Simulation summary

gaseous CoCp(CO)(thf), name: carbonyl(cyclopentadienyl)(tetrahydrofuran)cobalt / ωB97M-V//ωB97X-D3(BJ) (remark: not checked against measurements; spin-contaminated) / anion vertical detachment energy (the anion is in loosely held pieces) 1.60 eV
gaseous Mn(CO)4, name: tetracarbonylmanganese / CCSD(T)//ωB97X-D3(BJ) (remark: not checked against measurements; spin-contaminated) / anion vertical detachment energy 2.61 eV
gaseous Te(NH2)(OtBu), name: amido(tert-butoxo)tellurium / ωB97M-V//ωB97X-D3(BJ) (remark: not checked against measurements; spin-contaminated) / anion vertical detachment energy 2.29 eV
gaseous Ru(CO)2(tBu-dad), name: dicarbonyl(1,4-di-tert-butyl-1,4-diazabutadiene)ruthenium / ωB97M-V//ωB97X-D3(BJ) (remark: not checked against measurements) / anion vertical detachment energy 1.83 eV